{"formula": "amorphous indium gallium zinc oxide with an atomic ratio of In:Ga:Zn = 1:4:1", "case": "Ga atom (bonded to 4 O at 1.81 to 1.88 Å) (the lower in coupling of 2 such), defect-free, quenched sample 4", "xc": "HSE06 on r2SCAN geometries", "remark": "such values missed their lab check; a learned potential made the glass", "⁷¹Ga C_Q [MHz]": 17.0}
{"formula": "amorphous In-Ga-O with In:Ga = 1:5", "case": "Ga atom (bonded to 5 O; to 4 O without the defect; 2.35 Å from the defect) at an O vacancy (charge +2; the missing O was bonded to 3 Ga; nearest metals Ga at 1.6 Å, Ga at 2.4 Å, Ga at 3.1 Å, In at 3.3 Å and Ga at 3.6 Å)", "xc": "HSE06 on r2SCAN geometries", "remark": "such values missed their lab check; a learned potential made the glass; includes a lasting rearrangement of the glass", "⁷¹Ga C_Q [MHz]": -21.4}
{"formula": "amorphous Ga2O3", "case": "Ga atom (bonded to 5 O; 3.13 Å from the defect) at an O vacancy (charge 0; the missing O was bonded to 4 Ga; nearest metals Ga at 2.0 Å, Ga at 2.1 Å, Ga at 2.3 Å, Ga at 2.3 Å and Ga at 3.1 Å)", "xc": "LAK on r2SCAN geometries", "remark": "such values missed their lab check; a learned potential made the glass", "⁷¹Ga C_Q [MHz]": 17.5}
{"formula": "amorphous In-Ga-O with In:Ga = 1:2", "case": "Ga atom (bonded to 4 O; to 5 O without the defect; 3.70 Å from the defect) at interstitial H (charge +1; as a hydroxyl; nearest metals Ga at 2.4 Å, In at 2.6 Å, In at 2.7 Å, In at 2.9 Å and Ga at 3.1 Å)", "xc": "HSE06 on r2SCAN geometries", "remark": "such values missed their lab check; a learned potential made the glass", "⁷¹Ga C_Q [MHz]": -13.2}
{"formula": "amorphous indium gallium zinc oxide with an atomic ratio of In:Ga:Zn = 1:1:2", "case": "Ga atom (bonded to 4 O; 3.75 Å from the defect) at an O vacancy holding one H (charge +1; as H on metal; the missing O was bonded to 2 Ga and 1 Zn; nearest metals Ga at 1.7 Å, Zn at 2.1 Å, Ga at 2.4 Å, Zn at 3.5 Å and Zn at 3.6 Å)", "xc": "HSE06 on r2SCAN geometries", "remark": "such values missed their lab check; a learned potential made the glass", "⁷¹Ga C_Q [MHz]": -9.8}
{"formula": "amorphous Ga-Zn-O with Ga:Zn = 1:5", "case": "Ga atom (bonded to 4 O; 2.61 Å from the defect) at an O vacancy (charge +2; the missing O was bonded to 1 Ga and 3 Zn; nearest metals Zn at 2.0 Å, Zn at 2.4 Å, Zn at 2.6 Å, Ga at 2.6 Å and Zn at 3.0 Å)", "xc": "LAK on r2SCAN geometries", "remark": "such values missed their lab check; a learned potential made the glass", "⁷¹Ga C_Q [MHz]": 25.5}
{"formula": "amorphous In-Ga-Zn oxide (In:Ga:Zn = 1:3:6)", "case": "Ga atom (neighbours O at 1.80, 1.80 and 1.80 Å; H at 1.68 Å; nearest metal Ga at 3.03 Å; 1.68 Å from the defect) at an O vacancy holding one H (charge +1; as H on metal; the missing O was bonded to 2 Ga and 1 Zn; nearest metals Ga at 1.8 Å, Ga at 1.8 Å, Zn at 2.6 Å, Zn at 3.2 Å and Ga at 3.4 Å)", "xc": "LAK on r2SCAN geometries", "remark": "such values missed their lab check; a learned potential made the glass", "⁷¹Ga C_Q [MHz]": 18.3, "quadrupolar asymmetry parameter η_Q": 0.24}
{"formula": "amorphous indium gallium zinc oxide with an atomic ratio of In:Ga:Zn = 4:1:1", "case": "Ga atom (neighbours O at 1.82, 1.85, 1.88 and 1.90 Å; nearest metal Zn at 2.90 Å; 2.59 Å from the defect) at interstitial H (charge +1; as a hydroxyl; nearest metals Ga at 2.6 Å, In at 2.6 Å, In at 2.8 Å, In at 3.0 Å and In at 3.3 Å)", "xc": "LAK on r2SCAN geometries", "remark": "such values missed their lab check; a learned potential made the glass; the structure isn't a minimum in HSE06; includes a lasting rearrangement of the glass", "⁷¹Ga C_Q [MHz]": 20.6, "quadrupolar asymmetry parameter η_Q": 0.39}